Formula & System & Functional & Remark & sum of the lowest formation energy and the long-range migration barrier, charge +1 [eV] \\
\hline
H interstitial in 2:1:1 (In:Ga:Zn) amorphous In-Ga-Zn oxide & N = 171 atoms, sample 3, E_F − E_CBM = 0, with respect to ½H₂ & hybrid DFT (HSE06) & a learned potential made the glass; the activation energy is too high, to judge by measurements & 0.12 \\
interstitial H in amorphous In-Sn-Zn oxide (In:Sn:Zn = 4:1:1) & 150-atom sample no. 3, Fermi level at the conduction band minimum, against ½H2 & DFT (r2SCAN) & a learned potential made the glass; the activation energy is too high, to judge by measurements on In-Ga-Zn oxides & -0.53 \\
hydrogen interstitial (H_i) in amorphous In₂O₃ & N = 180 atoms, sample 4, E_F − E_CBM = 0, with respect to ½H₂ & HISS & a learned potential made the glass; the activation energy is too high, to judge by measurements & -0.07 \\
hydrogen interstitial (H_i) in amorphous In-Sn oxide with In:Sn = 9:1 & sample mean, E_F at the conduction-band edge, referenced to ½H₂ & DD-PBE0 & a learned potential made the glass; the activation energy is too high, to judge by measurements on In-Ga-Zn oxides & -0.09 \\
H interstitial in 4:1:1 (In:Ga:Zn) amorphous In-Ga-Zn oxide & N = 174 atoms, sample 3, E_F − E_CBM = 0, with respect to ½H₂ & HSE06 (relaxed in HSE06) & a learned potential made the glass; the activation energy is too high, to judge by measurements & -0.05 \\
H interstitial defect in a low-density amorphous InGaZnO₄ network (4.75 g cm⁻³) & N = 168 atoms, sample 5, E_F − E_CBM = 0, with respect to ½H₂ & DFT (r2SCAN) & a learned potential made the glass; the activation energy is too high, to judge by measurements & 0.50 \\
hydrogen interstitial (H_i) in amorphous In-W oxide with In:W = 5:1 & N = 165 atoms, sample 6, E_F − E_CBM = 0, with respect to ½H₂ & HSE06 (relaxed in HSE06) & a learned potential made the glass; the activation energy is too high, to judge by measurements on In-Ga-Zn oxides & 0.60 \\
H interstitial in 3:1:2 (In:Hf:Zn) amorphous In-Hf-Zn oxide & sample mean, E_F at the conduction-band edge, referenced to ½H₂ & HSE06 (relaxed in HSE06) & a learned potential made the glass; the activation energy is too high, to judge by measurements on In-Ga-Zn oxides & 0.46 \\
H interstitial in 5:1:3 (In:Ga:Zn) amorphous In-Ga-Zn oxide & N = 168 atoms, sample 5, E_F − E_CBM = 0, with respect to ½H₂ & HSE06 (relaxed in HSE06) & a learned potential made the glass; the activation energy is too high, to judge by measurements; the highest saddle's energy is only estimated & -0.01 \\